Calculated properties

clean W(110), Zn atom (bonded to 2 C, and to 4 W of the surface) of intact adsorbed ZnEt2, at a coverage of 0.88/nm² by r2SCAN+rVV10 (remark: at best metastable, as a reacted form is lower) -> shortest Zn-C bond distance 1.98 Å, largest bonded Zn–C distance 2.25 Å, shortest Zn(adsorbate)–W(surface) bond length 2.57 Å, longest Zn–W bond length to the surface 3.14 Å, vertical position with respect to the top non-H surface atom prior to adsorption 2.1 Å